{"formula": "InGaAlSb3", "sg": "P3m1, #156", "case": "(11-20) surface, 9.0 Å thick", "xc": "PET-OMAD-S+D3(BJ) (machine-learned potential)", "surface energy [J/m2]": 0.72}